r2SCAN gives Ag4 Cl1 I3 (No. 156) a CBM effective mass of 0.27 m0.

PBEsol gives a sheet of Hf1 S2 Se6 Ti3 (in the unit cell of HfSn3Se6S2) (remark: doubtful: the gap is so narrow that the bands may be inverted) a CBM effective mass of 0.30 m0.

RPBE gives Ge1 O6 Sc2 Ti1 (No. 146) (remark: doubtful) a CBM effective mass of 2.89 m0.

PBE gives Al2 In1 P3 (No. 156) (applied [0001]–[1-100] shear of +3.6%) a CBM effective mass of 0.37 m0.